Computed values

Q: What does DFT (r2SCAN) give for interstitial hydrogen close to the interface of o-HfO2(100) with amorphous SiO2 (6.4 Å from interface 1 in a-SiO2, bonded to 1 O for q = +1 and to 1 Si for q = -1) (remark: one site in one model; shallow levels aren't counted; its depth differs with its charge)?
A: The stable charge state with the Fermi level at the VBM of orthorhombic HfO2 is 1 e and the stable charge state with the Fermi level at the CBM of orthorhombic HfO2 is -1 e.